Calculated properties

## MnIr<sub>2</sub>Al<sub>4</sub> (I4/mmm), NM calculation
r2SCAN results
formation energy: -0.58 eV/atom

## LiNiVO<sub>4</sub> (P4<sub>1</sub>22), gap: HSE06, wavelength: 589, thickness: 500
an independent-particle absorption spectrum (r2SCAN+U, shifted to HSE06's gap) results
calculated energy of the absorption threshold above the fundamental gap: 0.10 eV
refractive index at 589 nm: 2.26
double refraction for 589 nm light: 0.004

## Pt<sub>3</sub>Si (Pnma), (031) surface plane
r2SCAN results
surface formation energy: 1.63 J/m^2

## Ni<sub>7</sub>Pd<sub>3</sub>Au<sub>2</sub> (P-1), (001) surface plane
r2SCAN results
remark: on (001), next to Au and Ni
DFT-r2SCAN reaction barrier for O<sub>2</sub> dissociation starting from the free molecule and clean surface: 0.42 eV
energy barrier for O<sub>2</sub> dissociation from the molecularly adsorbed state (r²SCAN): 0.86 eV
r2SCAN saddle-point energy for O<sub>2</sub> dissociation: 0.42 eV
E<sub>FS</sub>(O<sub>2</sub> dissociation, adjacent fragments, r²SCAN): -0.60 eV

## RbBa2Sr2Ca2H5S4 (I4/mmm)
a fit to the RPA's screening (on r2SCAN's bands) results
screening parameter μ: 1.21 Å⁻¹

## PtGeTe (P2<sub>1</sub>3)
r2SCAN+rVV10 results
total magnetic moment per atom: 0.00 Bohr magnetons per atom

## Zr7Te6 (Immm)
r2SCAN+rVV10 results
theoretical density: 7.49 g cm⁻³
decomposition energy (negative if stable): 62 meV atom⁻¹
atomization energy per atom: 5.32 eV/atom
total DOS at the Fermi energy: 0.24 per eV per atom

## Cd<sub>3</sub>Al<sub>7</sub>B<sub>12</sub> (P-6m2)
r2SCAN results
rigidity modulus: 58 GPa
Young's modulus E: 149 GPa

## SiTe<sub>2</sub> (I-42d), NM calculation
r2SCAN+rVV10 results
calculated band gap E<sub>g</sub>: 1.17 eV

## Mg<sub>3</sub>In<sub>2</sub>Sn<sub>3</sub>As<sub>8</sub> (P-42m), Ge<sub>In</sub>
derived from HSE06, and from a hydrogen-like model (on r2SCAN+rVV10's band mass), and from the study of a defect (r2SCAN+rVV10, against HSE06's band edges) results
formation energy ΔE<sub>f</sub> of the ionised Ge impurity at E<sub>F</sub> = E<sub>C</sub>: -0.19 eV

## CrFe3Co4 (R-3m)
r2SCAN results
mean formation energy of a set of vacancies: 2.30 eV

## Na<sub>4</sub>CuAgSb<sub>2</sub> (Pmma)
HSE06 results
calculated E<sub>g</sub>^dir: 1.01 eV
calculated E<sub>g</sub>^SOC: 0.98 eV

## LiZr<sub>2</sub>N<sub>3</sub> (P3<sub>1</sub>12)
r2SCAN results
theoretical density: 5.45 g cm⁻³
decomposition energy (negative if stable): 43 meV atom⁻¹
atomization energy per atom: 6.21 eV/atom

## PaHfC<sub>2</sub> (R-3m)
r2SCAN results
total magnetic moment per atom: 0.00 Bohr magnetons per atom

## NiPd<sub>2</sub>Te<sub>2</sub> (C2)
r2SCAN results
rigidity modulus: 34 GPa
Young's modulus E: 90 GPa

## GaAl3Sb3As (Pmn21), (110) surface
r2SCAN+rVV10 results
surface formation energy: 0.71 J/m^2